Computed values

compound & symmetry & functional & formation enthalpy [eV per atom] \\
\hline
orthorhombic SrBeO2 & Cmcm & r²SCAN & -2.91 \\